First-principles data

Crystal; Case; Method; Remark; H_rel (298 K, separated reactants as zero) [kJ mol⁻¹]
an intermediate of the gas-phase ligand exchange IrF6 + SiH2I2 → IrF5I + SiH2FI; quartet, whose only reacting bonds are the old Ir-F and the new Si-F; PBE0-D3(BJ)//ωB97X-D3(BJ); "not checked against measurements; strong spin-orbit coupling is left out"; -65.4
exit-channel complex of the gas-phase TiBr4 + AlI3 → TiBr3I + AlBrI2 ligand exchange; singlet; PBE0-D3(BJ)//ωB97X-D3(BJ); not checked against measurements; -52.7
the product complex of the gas-phase abstraction NbCl5 + CH3 → NbCl4 + CH3Cl; doublet; PBE0-D3(BJ)//ωB97X-D3(BJ); not checked against measurements; -99.5
prereaction complex for the ligand exchange SnCl4(g) + SiH3N(CH3)2(g) → Sn(N(CH3)2)Cl3(g) + SiH3Cl(g); singlet; PBE0-D3(BJ)//ωB97X-D3(BJ); not checked against measurements; -44.6